{"compound": "amorphous HfO2 on monolayer WSe2", "system": "W atom (bonded to 5 Se at 2.49 to 2.53 Å and 2 W at 3.09 to 3.11 Å; 2.5 Å from the defect's centre; 3.1 Å into the monolayer WSe2 from the interface) at a Se vacancy (charge 0; 1.6 Å into the monolayer WSe2 from the interface) in a stack", "method": "HSE06 on HSE06+D3(BJ) geometries", "remark": "one small model of the interface", "IAO atomic charge of tungsten in the electronic ground state [e]": 0.28}